First-principles data

r2SCAN on HSE06 geometries gives a defect pair of an iron-on-gallium substitution and interstitial nitrogen in wurtzite GaN (charge +1, spin 5/2, about C1 symmetry, nucleus: Ga with 4 N at 1.93 to 1.96 Å, 3.17 Å from the atom with the most spin) (remark: a state with opposed spins is lower; not HSE06's ground state) a quadrupole coupling eQVzz/h of ⁶⁹Ga of 4.50 MHz and a net spin on the atom (in its Voronoi cell) of 0.008 electrons.